DFT results

DFT (PBEsol) predicts that Ga2Sn4BiAs [Aem2] (+1.2% biaxial strain in the (001) plane) has a density of states N(E) averaged over approximately EF ± 0.4 eV of 0.177 states/eV per atom, an E(ε) − E(0) of 1.559 meV atom⁻¹ and an average of the two in-plane principal stresses (tension taken as positive) of 0.678 GPa.

rev-vdW-DF2 predicts that Nb2C (niobium subcarbide) [P-3m1] has an average volume per atom of 14.0 A^3/atom.

DFT (PBEsol) gives double perovskite Sr2TiMoO6 [Fm-3m] a density of states N(E) averaged over approximately EF ± 0.2 eV of 0.315 states/eV per atom, a GH of 103.0 GPa, a modulus of elasticity (Hill average) of 262.1 GPa, a C11 of 366.4 GPa, a C12 of 104.5 GPa and a C44 of 87.70 GPa.

PET-MAD-S 1.6 (machine-learned potential) predicts that MgPd5Cd2 [I4/mmm] (on the lattice of MgPd5Zn2) has a bulk modulus B of 199 GPa.